Simulation summary

TiZr2HfS8, neutral point defect Va(S) (site 8 of 8) in a sheet, 36-atom supercell, referenced to the pure elements by PET-OMat-S (machine-learned potential) => formation energy E_f 2.18 eV
Zn4Mg7Ca3 in C2/m, point defect Cd(Mg) (3-fold site), on 1 of 21 sublattice sites by SOGGA => DOS within ~0.4 eV of E_F 0.551 states/eV per atom
LiC2HO2 in P-1, point defect As(O) (site 2 of 2), on 1 of 16 sublattice sites by r2SCAN => a-axis length 3.454 Å, b 5.078 Å, c 7.548 Å, average distance from the impurity site to its closest neighbour 1.873 Å, lattice volume change on a per-atom basis 7.607 %
BiPd3Ca in Imma by optB88-vdW => DOS within ~0.4 eV of E_F 0.493 states/eV per atom
Pb3S2Te in C2/c, (010) surface, 13.0 Å film by HSE06 => valence band maximum below the vacuum level 5.02 eV
AlZr4C3 in P6_3/mmc, neutral point defect C(Al), 48-atom supercell by r2SCAN => average displacement of first-nearest-neighbor atoms away from the defect site -0.037 Å, largest atomic shift in the host crystal 0.326 Å
Sc3S2 in R-3c, (0001) surface, 8.8 Å film by r2SCAN => DOS within ~0.2 eV of E_F 1.089 states/eV per atom
Ga3SeS2 in Cm, two-dimensional (2D) nanosheet, layer count 2 by rVV10 => effective mass of electrons 0.17 m0
Ni4V3Si4 in Immm, neutral point defect Va(Ni), 33-atom supercell, referenced to the pure elements by MACE-MPA-0 (machine-learned potential) => formation energy E_f 1.42 eV
CsPdCl3 in Ibam, (110) surface, 8.3 Å film by HSE12+SOC => valence band maximum below the vacuum level 7.08 eV
WNb2Hf2C5 in R3m, point defect P(C) (next to 6 Hf), on 1 of 20 sublattice sites by r2SCAN => DOS within ~0.4 eV of E_F 0.266 states/eV per atom
(0 1 0)-oriented LiCNS surface in Pnma, 9.1 Å thin film by PBEsol => E_surf 0.14 J/m²
CuCNS in P6_3mc, point defect W(Cu), on 1 of 8 sublattice sites by HSE06 => calculated E_LUMO − E_HOMO 0.948 eV, net μ_spin per cell 0.997 μB, max. atomic spin moment m_s 0.371 μB
ScInAl2N4 in P3m1, neutral N vacancy (next to 3 Al and 1 In), 32-atom cell by r2SCAN => average displacement of first-nearest-neighbor atoms away from the defect site -0.003 Å, largest atomic shift in the host crystal 0.336 Å
CdHg6ZnSe8 in P-42m, neutral Hg vacancy (site 3 of 3), 32-atom cell, from the pure elements by PBEsol => formation energy E_f 2.03 eV
GaPd6Ca2 in C2/m, point defect In(Pd) (11-fold site), on 1 of 24 sublattice sites by LDA => DOS within ~0.4 eV of E_F 0.355 states/eV per atom